crystal & symmetry & system & theory & remark & result \\
\hline
monoclinic hafnium(IV) oxide & - & complex of oxygen-site sulfur and hafnium-site scandium (SO–ScHf), charge -1, on the O site with 3 Hf at 2.04 to 2.14 Å, atom: Sc with 6 O at 2.04 to 2.58 Å and 1 S at 2.35 Å, part of the defect & HSE06 ΔSCF on r2SCAN geometries & such values missed their lab check, which had only other elements & Sc 2p BE shift referenced to the scandium-on-hafnium defect with charge -1 -0.55 eV \\
cubic scandium sesquioxide & Ia$\bar{3}$ & complex of the hydrogen interstitial and the hydrogen interstitial ($\mathrm{H_{i}}$–$\mathrm{H_{i}}$), charge 0, atom: Sc with 6 O at 2.10 to 2.18 Å and 2 H at 2.22 to 2.28 Å, 2.2 Å from the defect & HSE06 ΔSCF on r2SCAN geometries & such values missed their lab check, which had only other elements & Sc 2p core-level shift relative to the same site in the perfect crystal 0.18 eV; ΔE$_B$(Sc 2p) relative to the perfect-crystal Sc site average 0.27 eV \\